Simulation summary

charge-compensated La/Sc co-doped polar orthorhombic ZrO₂ (Pca2_1) with La on 6.25% and Sc on 6.25% of cation sites and vacancies on 3.12% of O sites, no applied stress, one SQS realization with cell contents Zr₂₈La₂Sc₂O₆₂; r2SCAN+rVV10 (remark: a more distorted form of the stress-free polar phase is lower); mean Born dynamical charge of La 4.29 e; mean Born dynamical charge of Zr 5.31 e; mean Born dynamical charge of Sc 4.02 e; mean Born dynamical charge of O -2.67 e
a-InGaZnO₄ (cooling rate 3 K/ps), In atom (bonded to 5 O; 3.87 Å from the defect) at an O vacancy holding one H (charge -1; as H on metal; the missing O was bonded to 1 In, 1 Ga and 1 Zn; nearest metals Zn at 1.7 Å, In at 2.0 Å, Ga at 2.6 Å, Ga at 3.4 Å and Ga at 3.6 Å); HSE06 on r2SCAN geometries (remark: such values missed their lab check, which had only other elements; a learned potential made the glass; metals trap two of the electrons, and in HSE06 such forms are almost never as stable as charge +1); nuclear quadrupole interaction constant C_Q(¹¹⁵In) 185 MHz
the reactant complex of the gas-phase protolysis W(OH)Br4 + H2O → W(OH)2Br3 + HBr, doublet; ωB97M-V//ωB97X-D3(BJ) (remark: not checked against measurements; strong spin-orbit coupling is left out); H_rel (298 K, separated reactants as zero) -72.6 kJ mol⁻¹
α-AlF₃(011̄2), 5c site, reaction Al(CF3COO)2* + F* + CF3COOH(g) → Al(CF3COO)3* + HF(g) at a top Al atom (originally bonded to 5 F), 1.92 nm^2 surface supercell; RPBE//r2SCAN+rVV10 (remark: not checked against measurements; a state may be metastable); reaction energy of the ligand uptake step 1.23 eV
the reaction Si3H8* → SiH3SiH2* + SiH3* on Ni/Si-terminated NiSi(111) precovered with 1.9 Me-amd per nm², 1.54 nm² cell, Me-amd: N,N'-dimethylacetamidinate; rev-vdW-DF2 (remark: this method missed its lab check on clean surfaces' barriers; the layer rearranges into a higher form than its reference, and a lower one may exist; the search may have missed a lower arrangement of the layer; the barrier may be far too high, as the top wasn't joined to the reactant; no saddle, as the path falls straight to the products); E_max(proposed path) − E(separately adsorbed products) 1.80 eV; apparent activation energy along the proposed path, relative to the reactant in the gas phase 0.02 eV
polar orthorhombic (Pca21) ZrO2 with Ga on 6.25% of the cation sites and compensating vacancies on 1.56% of the O sites, clamped to the polar phase's (111) plane at -1% biaxial strain, in its own lowest orientation, one quasi-random Zr30Ga2O63 cell; DFT-PBEsol (remark: not checked against measurements; the polar phase is strongly distorted; the best-oriented polar phase is strongly distorted); energy referenced to the polar Pca21 film 0.0 meV per formula unit
the gas-phase dissociative ionization e⁻ + Cr(C6H6)(CO)3 → Cr(C6H6)(CO)2 + CO⁺ + 2 e⁻; PBE0-D3(BJ)//ωB97X-D3(BJ) (remark: not checked against measurements; the double hybrid and the other functionals disagree; a ground state's spin is unsure); 0 K thermochemical threshold energy 15.97 eV
F diffusion in tetragonal MoSi₂ from the subsurface toward the Si-terminated (112) facet, F overlayer of areal density 9.7 nm⁻² (8 atoms per cell), most weakly held atom rising from its optimal site 2.15 to 4.3 Å beneath the surface to its optimal site no more than 2.15 Å beneath it, remainder left adsorbed; BEEF-vdW on rescaled rev-vdW-DF2 geometries (remark: not checked against measurements; a whole plane shifted sideways, so it may depend on the slab's size; a lower route may have been missed); ZPE-uncorrected overall barrier 0.54 eV